Simulation summary

Crystal & Space group & Functional & Remark & Bulk over shear modulus & Longitudinal sound speed [km/s] & Transverse sound speed [km/s] & Mean sound speed [km/s] & Debye temperature [K] & Minimum lattice thermal conductivity [W/(m K)] \\
\hline
triclinic C$_{24}$H$_{24}$CuN$_{6}$O$_{8}$S$_{2}$ & P$\bar{1}$ & r2SCAN+rVV10 & - & 2.39 & 4.85 & 2.51 & 2.81 & 403 & 1.3 \\
Tl3BS3 & P21/m & r²SCAN & - & 2.63 & 1.98 & 0.99 & 1.12 & 112 & 0.25 \\
hexagonal Sr$_{5}$In$_{5}$Si & P$\bar{6}$m2 & r²SCAN & metallic, and in good metals electrons carry most of the heat & 2.47 & 3.30 & 1.69 & 1.90 & 178 & 0.37 \\
orthorhombic La$_{2}$BiCuS$_{5}$ & Pnma & r²SCAN & - & 2.13 & 4.59 & 2.47 & 2.75 & 289 & 0.66 \\
ZnInMoF6 & P312 & r2SCAN+U & - & 3.32 & 3.54 & 1.64 & 1.85 & 214 & 0.57 \\
tetragonal NdCoGe & P4/nmm & r²SCAN & metallic, and in good metals electrons carry most of the heat & 1.70 & 4.24 & 2.43 & 2.70 & 296 & 0.68 \\
tetragonal Mg$_{2}$AgSn & P4/mmm & r²SCAN & metallic, and in good metals electrons carry most of the heat & 4.58 & 3.64 & 1.50 & 1.70 & 183 & 0.49 \\
triclinic TiNbO$_{4}$ & P$\bar{1}$ & r2SCAN+U & - & 2.65 & 7.64 & 3.83 & 4.30 & 570 & 1.7 \\
Y4Pt2Zn & R-3m & r²SCAN & metallic, and in good metals electrons carry most of the heat & 2.77 & 3.95 & 1.95 & 2.19 & 226 & 0.53 \\
rhombohedral ScIrF$_{6}$ & R$\bar{3}$ & r²SCAN & - & 1.02 & 3.24 & 2.11 & 2.31 & 290 & 0.73 \\
monoclinic MgCrO$_{4}$ (magnesium chromate) & C2/m & r²SCAN & - & 2.22 & 6.96 & 3.69 & 4.13 & 532 & 1.5 \\
cubic Ni$_{7}$Si & Fm$\bar{3}$m & r²SCAN & metallic, and in good metals electrons carry most of the heat & 2.14 & 6.47 & 3.47 & 3.88 & 527 & 1.6 \\
cubic CoFeRh$_{4}$S$_{8}$ & F$\bar{4}$3m & r²SCAN & - & 2.19 & 5.59 & 2.98 & 3.33 & 384 & 0.97 \\
MgPdPtIn & F-43m & r²SCAN & metallic, and in good metals electrons carry most of the heat & 4.66 & 4.00 & 1.64 & 1.85 & 216 & 0.62 \\
monoclinic Hf$_{2}$IrGa & P2$_{1}$/m & r²SCAN & metallic, and in good metals electrons carry most of the heat & 2.16 & 4.22 & 2.25 & 2.52 & 283 & 0.69 \\
Cd2OSe & Cmc21 & r²SCAN & - & 5.97 & 3.67 & 1.36 & 1.54 & 168 & 0.48 \\